formula, symmetry, case, theory, remark, length of the most stretched Ti–Al bond at 0% tensile strain [angstrom], length of the most stretched Ti–Al bond at 1% tensile strain [angstrom], length of the most stretched Ti–Al bond at 2.5% tensile strain [angstrom], length of the most stretched Ti–Al bond at 5% tensile strain [angstrom], length of the most stretched Ti–Al bond at 7.5% tensile strain [angstrom], length of the most stretched Ti–Al bond at 10% tensile strain [angstrom]
TiAl, P4/mmm, "L10 structure, in tension along [101], other stresses relaxed", DFT (r2SCAN), "run without spin, though a magnetic state lies lower at the highest stress", 2.842, 2.870, 2.913, 2.984, 3.055, 3.126